Compound	Symmetry	Method	Magnetization M [μ_B/atom]
H<sub>3</sub>KO<sub>3</sub>Sn	R3	r2SCAN+rVV10	0.00
PSYZn	P3m1	r²SCAN	0.00
rock-salt KBr	Fm-3m	vdW-DF-cx	0.00
CsCu<sub>2</sub>O<sub>2</sub>Rb	Amm2	r2SCAN+rVV10	0.00
F<sub>6</sub>H<sub>3</sub>N	R-3	r2SCAN+D3	0.00
LaO<sub>4</sub>Pa	R-3m	r²SCAN	0.00
AlCuLa<sub>5</sub>Rh	Amm2	PBE	0.00
Ca<sub>2</sub>Cu	I4/mmm	r²SCAN	0.00
F<sub>4</sub>MgTl<sub>2</sub>	I4/mmm	r2SCAN+rVV10	0.00
HfRe<sub>2</sub>Ta	Fm-3m	r²SCAN	0.00
AlLiO<sub>4</sub>Ti	P4<sub>1</sub>22	r²SCAN	0.00
Cs3AlCl6 (cesium aluminum chloride)	Fm-3m	HSE06	0.00
WZ indium monophosphide	-	r2SCAN+rVV10	0.00
MgPt2Zn	I4/mmm	r²SCAN	0.00
Pd2Te3Se3	R-3m	r2SCAN+rVV10	0.00
ReTc<sub>2</sub>Ti	I4/mmm	r²SCAN	0.00
RbSrI3	Pnma	r²SCAN	0.00
SrZn<sub>2</sub>	P6<sub>3</sub>/mmc	r²SCAN	0.00
RuSb2Te	P21/c	r2SCAN+rVV10	0.00
HgV<sub>2</sub>O<sub>6</sub> (mercury(II) metavanadate)	C2/m	PBEsol	0.00
Na<sub>2</sub>Ti<sub>2</sub>O<sub>4</sub>(OH)<sub>2</sub>·H<sub>2</sub>O	P2	r2SCAN+rVV10	0.00
H<sub>6</sub>InK<sub>2</sub>Rh	R3m	HSE06	0.00
NaLi3I4	Pca21	r2SCAN+rVV10	0.00
Cl<sub>2</sub>NbSe<sub>2</sub>	C2/m	r²SCAN	0.00
Ac<sub>4</sub>PtTl<sub>12</sub>	Im-3m	r²SCAN	0.00
Cl<sub>3</sub>Sn	R-3	r²SCAN	0.00
GaLiO<sub>4</sub>Zn<sub>2</sub>	I-42m	HSE06	0.00
type-I clathrate Ge<sub>19</sub>I<sub>4</sub>Sb<sub>4</sub>	-	r2SCAN+rVV10	0.00
Br<sub>3</sub>I<sub>2</sub>Li<sub>5</sub>	C2/m	r2SCAN+D4	0.00
Al<sub>2</sub>S<sub>3</sub> (dialuminum trisulfide)	R-3c	r2SCAN+rVV10	0.00
Ge<sub>2</sub>MgY<sub>2</sub>	P4/mbm	r²SCAN	0.00
H<sub>6</sub>Ni<sub>5</sub>O<sub>8</sub>	Im-3m	r²SCAN	0.00